Task: estimate the HSE06 result for orthorhombic MgSiN2 (Pna21) (+0.8% uniaxial strain along [001]).
Answer: calculated bandgap energy 5.56 eV
Experiment gives unstrained MgSiN2 (Pna21) a band gap of 5.6 eV (X-ray emission and absorption).

Q: What does SevenNet-0 (machine-learned potential) give for Ti2V3Rh (R-3m)?
A: The C44 is 29.08 GPa, the Poisson's ratio from the Hill-averaged bulk and shear moduli is 0.405, the polycrystalline P-wave velocity is 5.600 km/s, the S-wave velocity of the polycrystalline material is 2.234 km/s and the ΘD (elastic) is 305.0 K.

Task: estimate the r2SCAN result for InGa3PSb3 (Amm2) (+1.5% biaxial strain in the (100) plane).
Answer: 50th-percentile optical transition energy 3.251 eV, strain energy 4.605 meV/atom and half-trace of the in-plane stress tensor (compression negative) 1.780 GPa

Q: What does HSE06 give for intermetallic Y₂AuPd₃ (P4mm, No. 99)?
A: The lowest optical phonon frequency at Γ (imaginary shown as negative) is 53.88 cm⁻¹.

Q: What does LDA give for C₈H₂₈F₆N₂O₄V₂ (P1̄, No. 2) (pressurized to 2 GPa)?
A: The magnetic moment is 0.04 μB per atom.

Q: What does PET-MAD-S 1.6 (machine-learned potential) give for SnPt₄Sr₂GeSi₂ (P4̄m2, No. 115)?
A: The cell volume per atom is 19.8 Å³ per atom.

Task: estimate the LDA result for In₃GaAs₃Bi (P4/mmm, No. 123).
Answer: reflectance at 589 nm 73.29 %, RI at 589 nm 3.535, RI at 193 nm 1.010 and absorption index k at 193 nm 2.227

Q: What does PET-OMAD-S (machine-learned potential) give for intermetallic Ag₃Rh₃Ir₆Al₄ (Cm, No. 8) (pressurized to 2 GPa)?
A: The cell volume per atom is 14.2 Å³ per atom.